DFT results

Q: What does DFT-r2SCAN give for KNaReH9 (space group Pnma)?
A: The average Bader volume of K is 20.8 Å^3, the average Bader volume of Na is 9.5 Å^3, the average Bader volume of Re is 13.4 Å^3 and the average Bader volume of H is 8.9 Å^3.

Task: estimate the r²SCAN+rVV10 result for monoclinic Cs2SiOSe2 (space group C2/m).
Answer: average Bader volume of Cs 40.0 Å^3, average Bader volume of Si 5.6 Å^3, average Bader volume of O 20.0 Å^3 and average Bader volume of Se 44.3 Å^3

Q: What does DFT-r2SCAN give for orthorhombic Ba3AgGa2 intermetallic (space group Cmmm)?
A: The volume-normalised absorption cross-section of a small spherical particle in water over 400–700 nm is 30 μm²/μm³ and the volume-normalised absorption cross-section of a small spherical particle in water over 700–1350 nm is 6.2 μm²/μm³.

Q: What does r²SCAN+rVV10 give for C13H19ClO3 (space group P21)?
A: The Cl 3p PDOS per atom integrated over occupied states is 5.1 and the band center ε_3p − E_VBM of occupied Cl states is -2.72 eV.

Task: estimate the DFT-r2SCAN result for Sr2RhPd4Sb3 (space group P-4m2).
Answer: orbital-resolved DOS at EF for Sr 4d (eV⁻¹ per Sr atom) 0.36, orbital-resolved DOS at EF for Rh 4d (eV⁻¹ per Rh atom) 2.01, orbital-resolved DOS at EF for Pd 4d (eV⁻¹ per Pd atom) 0.45, orbital-resolved DOS at EF for Sb 5s (eV⁻¹ per Sb atom) 0.048 and orbital-resolved DOS at EF for Sb 5p (eV⁻¹ per Sb atom) 0.62

Q: What does DFT-r2SCAN give for hexagonal Ti3MnRh2Al3 intermetallic (space group P-62m)?
A: The interband ε2 at 3 eV is 20 and the interband ε2 at 5 eV is 9.6.

Task: estimate the DFT-HSE06 result for orthorhombic Fe3Pd2Pt intermetallic (space group Cmmm).
Answer: calculated bandgap energy 0.0 eV

Task: estimate the DFT-r2SCAN result for monoclinic cerium indium sulfide CeIn3S6 (space group P21/m).
Answer: μ_Ce 0.98 μB

Q: What does DFT-r2SCAN give for La3Zn3Ga2 (space group Cmcm)?
A: The unscreened free-electron (Drude) plasma energy is 2.35 eV, the minimum unscreened ħω_p over polarizations is 2.25 eV, the ħω of the lowest plasmon is 12.52 eV, the solar absorptance of an opaque sample is 42 %, the visible light transmittance of a 10 nm film is 20 % and the hyperbolic window width is 0.00 eV.

Task: estimate the DFT-r2SCAN result for hexagonal Ca2RuSn3 intermetallic (space group P63/mmc).
Answer: real part of the dielectric function at 633 nm 5.6 and ε2 at 633 nm 31

Task: estimate the DFT-r2SCAN result for tetragonal strontium magnesium iridium oxide Sr2MgIrO6 (space group I4/m).
Answer: elastic stiffness C11 224 GPa, elastic stiffness C12 85.8 GPa, elastic stiffness C13 109 GPa, elastic stiffness C33 222 GPa, elastic stiffness C44 38.8 GPa and elastic stiffness C66 81.1 GPa

Q: What does r²SCAN shifted to the HSE06 gap give for NdCuS2 (space group P21/c)?
A: The refractive index n (λ → ∞) is 2.80, the ε∞ is 7.82, the index of refraction n for 589 nm light is 3.17, the optical anisotropy Δn in the long-wavelength limit is 0.108, the Δn(589 nm) is 0.223 and the energy at which direct absorption first reaches 1 per micrometre is 2.13 eV.

Q: What does DFT-r2SCAN give for monoclinic Zr2RhIr intermetallic (space group Pm)?
A: The cell volume per atom is 18 Å³/atom.

Task: estimate the r²SCAN+rVV10 result for triclinic C19H14F3N3 (space group P-1).
Answer: C 2p PDOS per atom integrated over occupied states 2.7, band center ε_2p − E_VBM of occupied C states -5.33 eV, H 1s PDOS per atom integrated over occupied states 0.7, band center ε_1s − E_VBM of occupied H states -5.87 eV, N 2p PDOS per atom integrated over occupied states 3.3 and band center ε_2p − E_VBM of occupied N states -4.55 eV

Task: estimate the DFT-r2SCAN result for orthorhombic La5In2Sn2 intermetallic (space group Cmce).
Answer: La 5d PDOS per atom integrated over occupied states 2.0, centre of gravity of the occupied La 5d states with respect to the Fermi energy -1.44 eV, La 4f PDOS per atom integrated over occupied states 0.1, centre of gravity of the occupied La 4f states with respect to the Fermi energy -0.92 eV, In 5s PDOS per atom integrated over occupied states 1.3 and centre of gravity of the occupied In 5s states with respect to the Fermi energy -5.06 eV

Q: What does r²SCAN+rVV10 give for rhombohedral ordered Rb0.5Na0.5GaBr4 (space group R-3)?
A: The conduction-band effective mass parallel to the ab plane is 0.45 mₑ and the electron effective mass along [001] is 0.64 mₑ.